α-cristobalite SiO2(101) with 4.9 single silanols per nm², etch step (*O)3SiF + H2O(g) → (*O)2SiF(OH) + *OH (H2O breaking the Si-O back bond; biaxially strained by +2%), 1.70 nm² cell
functional: RPBE//r2SCAN+rVV10
remark: not checked against measurements
adsorption energy before reaction (negative if bound): -0.34 eV
reaction energy (from the separated reactants to the product): 0.88 eV
reaction energy (from the separated reactants to the product, at the best site found): 0.28 eV

gas-phase ligand exchange WH2Cp2 + Al(C2H5)3 → WH(C2H5)Cp2 + AlH(C2H5)2
functional: PBE0-D3(BJ)//ωB97X-D3(BJ)
remark: not checked against measurements
activation enthalpy at 298 K (from separated reactants, singlet path): 141.9 kJ/mol

clean Al(111) + 1.2 O/nm², recoil ejection of AlO from the surface, kick along the outward normal to the group AlO as a whole with ligands that it shared with its neighbours, which has 9 Al-Al and 2 O-Al bonds to the surface and whose Al lies 0.76 Å below the highest atom, 0.83 nm² cell at 0 K
functional: RPBE on r2SCAN geometries
remark: the same calculation in r2SCAN missed its lab check on differences between elements' cohesive energies
frozen-atom removal energy (to take neutral AlO far away with every atom frozen): 5.53 eV

unsupported 8-cation-layer Hf0.5Zr0.5O2 (110) slab cleaved from the monoclinic P21/c phase, Hf and Zr planes interleaved one by one, top and bottom faces each gaining 3 O as peroxide per 38 Å² cell
functional: one-shot HSE06 on r2SCAN+rVV10 orbitals and geometries
remark: not checked against measurements; the k-mesh can miss a band edge
ionisation energy (face with the higher vacuum level): 7.99 eV
ionisation energy (face with the lower vacuum level): 7.49 eV
electron affinity (face with the higher vacuum level): 3.54 eV
electron affinity (face with the lower vacuum level): 3.03 eV
computed band gap (counting any surface states): 4.45 eV

m-hafnia, missing O atom paired with substitutional W on the Hf site, charge +1, spin 1/2, on the O site with 4 Hf at a mean 2.20 Å, about C1 symmetry, nucleus: O with 1 W at 1.94 Å and 2 Hf at 2.13 to 2.16 Å, 1.94 Å from the atom with the most spin
functional: PBEsol on HSE06 geometries
remark: the sign means little, as η is near 1
quadrupole coupling eQVzz/h of ¹⁷O: 2.23 MHz

4H-SiC (P63mc), C on Si's site next to Ga on Si's site, 4H polytype, charge 0, spin 1/2, on the hexagonal site of Si and the quasi-cubic site of Si, about Cs symmetry, nucleus: C with 4 Si at 1.89 Å, 6.3 Å from the atom with the most spin, mean of 2 alike
functional: r2SCAN on HSE06 geometries
remark: in a test radical the isotropic part was over 25% off the all-electron value
isotropic ¹³C hyperfine coupling a: 5.68 MHz
axial ¹³C hyperfine coupling b (A∥ = a + 2b): 3.33 MHz

amorphous sp²-bonded BN, reaction B-N + HBr → B-Br + H-N of one molecule with one B-N bond, at one 1.44 Å bond picked as typical, with the attacked B bonded to 3 N, and the leaving N to 3 B at angles of 110° and 119° to the bond, before the molecule comes
functional: r2SCAN+rVV10
remark: the glass is a bond-switching model
Bader charge of the attacked B: 2.26 e
Bader charge of the leaving N: -2.26 e

zinc-blende ZnS (F-43m), vacancy of S next to interstitial H, charge -1, C2v symmetry, local vibrational mode: the 3rd highest of 3, a bend or wag of H across its bonds to Zn and Zn
functional: DFT (r2SCAN)
remark: the cell may be too small
share of the mode's kinetic energy (on the defect's H): 0.95
angle of the motion from a ⟨110⟩ direction (for the defect's H): 1 degrees

bare θ-TaN(0001), ending in Ta, ordered monolayer of the carboxylic acid C9H18O2 (R-COOH → RCOO* + ½ H2, R = octyl), Γ = 5.38 molecules nm⁻², 2/cell
functional: optB88-vdW on rev-vdW-DF2 geometries
remark: this kind of calculation missed its lab check; such changes were mostly too negative; noisy by about 0.05 eV; a carboxylate has bent over, and binds through its carbon too
change in work function on coating: -1.64 eV

hydroxylated wurtzite ZnO(10-10) bearing terminal OH, bridging OH and H2O at 3.0, 3.0 and 3.0 per nm² respectively, surface O atom (bonded to Zn, and to Ti of the adsorbate; accepting an H bond from O; 0.1 Å below the adsorbate-free surface's top heavy atom) beside the adsorbed product of the step O-H* + TiCl4 → O-TiCl3* + HCl, θ = 0.75 nm⁻²
functional: r2SCAN+rVV10
remark: the product may have lower forms
bond length O-Zn: 1.94 Å
bond length O-Ti (to the adsorbate): 1.71 Å
hydrogen-bond length from H to its acceptor (accepted from O): 1.86 Å

ZrSiO4 (I41/amd), Al on Si's site, charge +1, spin 1, about C2 symmetry, nucleus: Al with 4 O at 1.68 to 1.79 Å, part of the defect, 1.79 Å from the atom with the most spin
functional: r2SCAN on HSE06 geometries
remark: a lower, rearranged state exists; the isotropic part lacks core polarization
isotropic ²⁷Al hyperfine coupling a: -21.7 MHz
axial ²⁷Al hyperfine coupling b (A∥ = a + 2b): 0.64 MHz

amorphous oxide of In and Ga in the atomic ratio 2:1, O atom (bonded to 1 In and 2 Ga; 2.72 Å from the defect) at interstitial H (charge -1; as H on metal; nearest metals Ga at 1.5 Å, In at 2.5 Å, Ga at 2.6 Å, Ga at 3.1 Å and In at 3.4 Å)
functional: DFT (r2SCAN)
remark: not checked against measurements; a learned potential made the glass; usually not the lowest form at this charge; includes a lasting rearrangement of the glass; without the cell's charged background, about 0.2 eV higher per unit of positive charge; with the core hole its sign may differ
initial-state O 1s binding-energy shift (relative to its element's mean in the defect-free film): -0.26 eV
initial-state O 1s binding-energy shift (relative to the same atom without the defect): -0.02 eV

diamond cubic Si (Fd-3m), In on Si's site next to interstitial Co, charge 0, spin 1, about C3v symmetry, nucleus: Co with 9 Si at 2.46 to 2.80 Å and 1 In at 2.57 Å, part of the defect and with the most spin
functional: hybrid DFT (HSE06)
net spin on the atom (in its Voronoi cell): 1.811 electrons
net s spin on the atom (in its PAW sphere): 0.008 electrons
net p spin on the atom (in its PAW sphere): 0.008 electrons
net d spin on the atom (in its PAW sphere): 1.804 electrons

amorphous oxide of In and Zn in the atomic ratio 1:3, O atom (neighbours Zn at 1.96 Å (which has 4 O), Zn at 2.01 Å (4 O), Zn at 2.12 Å (5 O), In at 2.13 Å (5 O)), quenched structure 7, no defects, broadening of 1 eV, energy axis shifted so the ZnO peak matches experiment
functional: LAK with a full core hole on r2SCAN geometries
remark: not checked against measurements; a learned potential made the glass
peak cross-section of the O K-edge absorption (1st of 2 peaks): 1.10 Mb
peak cross-section of the O K-edge absorption (2nd of 2 peaks): 0.36 Mb

wurtzite gallium(III) nitride, substitutional S on the N site paired with substitutional F on the N site, net magnetization 1 μB (q = +2), 0 μB (q = +1)
functional: DFT (r2SCAN)
remark: one charge is never the lowest (negative U); the pair isn't bound at some charges; from an extrapolated curve; such barriers missed their lab check, and real ones can be far lower
classical capture barrier from the configuration-coordinate curves (hole capture at charge +1): 0.00 eV

clean Ag(111) surface, band of the symmetric C-H stretch of CH3 bonded to N (2 modes per cell) at the reacting site after the step SiMe3(NMe2) → SiMe3* + NMe2*, cell area 1.2 nm²
functional: rev-vdW-DF2
remark: the product may have lower forms
mean length of the stretching bonds: 1.110 Å

clean Cu(111) surface, N atom (bonded to C and W, and to Cu of the surface) of intact adsorbed W(NtBu)2(NMe2)2, θ = 0.67 nm⁻²
functional: PBEsol ΔSCF on r2SCAN+rVV10 geometries
remark: not checked against measurements
core-level N 1s binding-energy shift (relative to N bonded to C and W in gaseous W(NtBu)2(NMe2)2, after adding the adsorbate-free surface's work function): 0.41 eV

hydroxylated α-Al2O3(0001) (15.3 bridging OH/nm²), Zr atom (bonded to 4 O, and to 3 O of the surface) of intact adsorbed Zr(OMe)4, θ = 0.73 nm⁻²
functional: HSE06 ΔSCF on r2SCAN+rVV10 geometries
remark: its lab check passed, but had no case like this; its calibration, in a metal, may not carry over; less sure for a transition metal in a compound
core-level Zr 3d5/2 binding energy (from the vacuum level of the adsorbate-free surface, calibrated to one measured line): 185.55 eV

the aqueous cleavage of the Si-N bond of SiF3-NHCH3 (a cluster model of SiCN) by H3PO4, 3 further explicit waters, etchant at 1 mol/L, an alternative to the lowest path found, associative path
functional: ωB97M-V/C-PCM//B3LYP-D4
remark: this method missed its lab check; rough, as a constrained structure stands in for a saddle; ωB97M-V's Si-N barriers are far below those from measured etch rates
Gibbs energy barrier at 25 °C (largest rise from the reactants or any minimum reached first): 74.1 kJ/mol

beta-gallium(III) oxide, substitutional Li on the Ga site paired with substitutional Li on the Ga site, charge 0, on the Ga site with 4 O at 1.84 to 1.87 Å, atom: O with 1 Li at 1.85 Å and 2 Ga at 1.87 Å, 1.8 Å from the defect
functional: DFT (r2SCAN)
Bader charge of O (ground state): -1.34 e
change in the Bader charge of O (from the perfect crystal): -0.04 e

amorphous oxide of Ga and Zn in the atomic ratio 2:1, O atom (bonded to 3 Ga at 1.91 to 1.93 Å), defect-free quenched configuration #8
functional: LAK on r2SCAN geometries
remark: such values missed their lab check; a learned potential made the glass
quadrupole coupling C_Q of ¹⁷O: 5.97 MHz

IrO2 (P42/mnm), Ar migration by the interstitial mechanism, at the highest saddle for diffusion in three dimensions, Ar next to 3 Ir and 6 O, host Ir displaced off the lattice sites
functional: DFT (r2SCAN)
Bader charge of Ar: 0.14 e
Bader volume of Ar: 13.8 Å³

amorphous oxide of In and Ga in the atomic ratio 1:1, O atom (bonded to 3 In and 1 Ga; 3.64 Å from the defect) at an O vacancy holding one H (charge +1; as H on metal; the missing O was bonded to 3 In and 1 Ga; nearest metals Ga at 1.9 Å, In at 2.3 Å, In at 2.6 Å, In at 2.7 Å and Ga at 3.6 Å)
functional: LAK on r2SCAN geometries
remark: such values missed their lab check; a learned potential made the glass; the sign means little, as η is near 1
quadrupole coupling C_Q of ¹⁷O: 1.59 MHz

CdTe (F-43m), interstitial Ag at the Te core of the Frank partial of interstitial type, Burgers vector 1/3⟨111⟩, line along ⟨110⟩, fault plane (111), lowest core structure found, one defect per 18.5 Å of line
functional: DFT (r2SCAN)
remark: this method missed its lab check in Si; the clean core has a lower form, which was corrected for; includes the potential of a charged line, which depends on the cell
binding energy to the dislocation (positive if they attract, Fermi level 0.27 eV above the valence band): 0.69 eV
binding energy to the dislocation (positive if they attract, Fermi level 1.13 eV above the valence band): 1.51 eV